First-principles data

At the HISS level, Rb2KRhF6 [No. 225] shows a calculated smallest direct gap of 6.073 eV.

According to DFT-PBEsol, Al substituting for Sn (next to 6 Ag and 6 Sn) in Au2Ag7Sn3 [Amm2] (1 in 9) has a density of states N(E) averaged over approximately E_F ± 0.4 eV of 0.301 states/eV per atom.

At the DFT-HSE06 level, the Sr2RhGa (11-20) surface [No. 160] (4.3 Å slab) (remark: doubtful: it includes the strain energy of another functional's geometry) shows a surface energy σ of 0.55 J m⁻².

At the DFT (LDA) level, a (110)-oriented film of TiW2Mn (thickness ≈ 9 Å, Hf substituted for the outermost Ti) shows a net magnetization of 0.09 μB per atom.

At the DFT-PBEsol level, SrLaAuGe [F-43m] shows a formation enthalpy of -0.71 eV per atom.

According to DFT-r2SCAN, Hf4AlC3 [No. 194] has a density of states N(E) averaged over approximately E_F ± 0.4 eV of 0.197 states/eV per atom.

According to B1WC, Fe_{Mg} (4-fold site) in magnesium boron nitride (Mg3BN3) [No. 194] (1 in every 18 substituted) has a calculated widest band gap in the vicinity of the Fermi level of 1.300 eV, a total spin moment per cell of 4 Bohr magnetons and a maximum site-projected spin moment of 3.432 Bohr magnetons.

According to DFT-PBEsol, the CaAu3Zn3 (11-20) surface [No. 176] (8.3 Å slab) (remark: doubtful) has a density of states N(E) averaged over approximately E_F ± 0.2 eV of 0.350 states/eV per atom.

According to DFT-r2SCAN, the (110) surface of ZrRhZnIn [F-43m] (4.6 Å film) has a work function of 4.29 eV.

According to DFT-HSE06, the (110) surface of LaRhAl2 [Cmcm] (11.8 Å film) (remark: doubtful: it includes the strain energy of another functional's geometry) has a surface energy σ of 1.47 J m⁻².

At the DFT-r2SCAN level, the Sc5As4S (110) surface [No. 87] (12.0 Å slab) shows a density of states N(E) averaged over approximately E_F ± 0.2 eV of 0.217 states/eV per atom.

At the HSE12s level, the Ti2TaNi2Al5 (100) surface [No. 127] (17.2 Å slab) shows a work function of 4.06 eV.

At the DFT-r2SCAN level, the Ca2PtAu (100) surface [No. 11] (10.8 Å slab) shows a surface energy σ of 0.62 J m⁻².

According to DFT-PBEsol, the FeCo3Ga2 (110) surface [No. 123] (6.0 Å slab) has a surface energy σ of 2.03 J m⁻².

According to DFT-PBEsol, the Ag2SnSe3 (010) surface [No. 36] (7.3 Å slab) has a surface energy σ of 0.14 J m⁻².

According to DFT-HSE06, Sb_{Se} (site 7 of 8) in Ta2WMoSe8 [No. 1] (1 in every 16 substituted) (remark: doubtful: it includes the strain energy of another functional's geometry) has a ΔE_sub of 2.16 eV.

According to MACE-MPA-0 (machine-learned potential), N_{O} (next to 2 As and 1 Ru) in RuAsO4 [No. 109] (1 in every 16 substituted) has a ΔE_sub of 2.91 eV.

At the DFT-r2SCAN level, the ordered Ta0.5Nb1.5C (100) surface [No. 31] (7.7 Å slab) shows a calculated energy gap of 0.00 eV.

According to DFT-PBEsol, Pt_{Co} (site 1 of 3) in Sc6IrCo5 [No. 12] (1 in every 15 substituted) has an a-axis lattice constant of 4.405 Å, a b lattice parameter of 13.17 Å, a cell parameter along the c axis of 6.211 Å, an average distance from the impurity site to the 8 nearest atoms of 2.743 Å and a relative variation of the volume per atom of 1.186 %.

According to r²SCAN+SOC, the TiRuRhIn (110) surface [No. 216] (4.4 Å slab) has a work function of 4.61 eV.

At the vdW-DF-cx level, Sb_{Se} (site 1 of 3) in Hg5ZnS3Se3 [No. 156] (1 in every 9 substituted) (remark: doubtful: it includes the strain energy of another functional's geometry) shows a ΔE_sub of 1.33 eV.

According to HISS, a 2D slab of arsenic triselenide (As2Se3) [No. 164] (3 monolayers) has an electron affinity χ of 4.44 eV.

At the DFT-r2SCAN level, Ni_{Pt} in LaPtPdIn [No. 187] (1 in every 8 substituted) shows a density of states N(E) averaged over approximately E_F ± 0.4 eV of 0.472 states/eV per atom.

According to DFT-HSE06, BaScAuTe3 [No. 63] has a calculated energy gap of 0.81 eV.